With DFT-r2SCAN, we obtain for Mg on Si's site next to interstitial H in 4H-SiC in P63mc (in its lowest form at each charge) (remark: not checked against measurements) a P_min (q = 0), lowest principal value of the elastic dipole tensor Pij (P > 0 for expansion) of 10.2 eV, a middle principal value of the elastic dipole tensor Pij at q = 0 (positive = expands the crystal) of 12.9 eV and a largest principal value of the elastic dipole tensor in charge state 0 (positive for lattice expansion) of 19.0 eV.

Calculations on H_{i}–Ta_{Hf} in monoclinic hafnium oxide (minimum-energy configuration at every charge state) with DFT-r2SCAN (remark: the supercell may bias an open shell's anisotropy; not checked against measurements) yield a min eig(Pij), elastic dipole tensor, q = -1, EF − E_VBM = 0 (positive for expansion) of -3.5 eV, a median eigenvalue of Pij for q = -1 and EF = Ev (positive = lattice expansion) of 2.1 eV and a largest principal value of the elastic dipole tensor in charge state -1 with the Fermi level at the VBM (positive for lattice expansion) of 6.3 eV.